{"formula": "Fe3Ge4Sb3", "sg": "Im-3m", "case": "(100) surface", "xc": "DFT-r2SCAN", "surface energy [J/m2]": 0.60}
{"formula": "Ta5Nb3O12", "sg": "P321", "case": "(10-12) surface", "xc": "DFT-r2SCAN", "remark": "may be polar", "surface energy [J/m2]": 1.48}